Calculations on NiTi2 in No. 225 with DFT-PBEsol yield a density of electronic states g(E) within roughly 0.4 eV on either side of the Fermi level of 1.571 states/eV per atom.

Calculations on Hf3ZrS4Se4 in P3m1 with PBE+D3(BJ) yield an a of 7.337 Å, a lattice parameter c of 5.913 Å, a density ρ of 6.451 g cm⁻³, an average nearest-neighbor distance of 2.584 Å and a mean interlayer spacing ⟨d⟩ of 5.913 Å.